| Compound | Space group | System | Method | Distance from the Ru atom to its nearest neighbour, Mo (charge +1) [Å] | Distance from the Ru atom to its nearest neighbour, Mo (charge -1) [Å] | Distance from the Ru atom to its nearest neighbour, Mo (charge -2) [Å] |
|---|---|---|---|---|---|---|
| 2H-MoTe2 | P63/mmc | interstitial Ru | r2SCAN+rVV10 | 2.59 | 2.41 | 2.38 |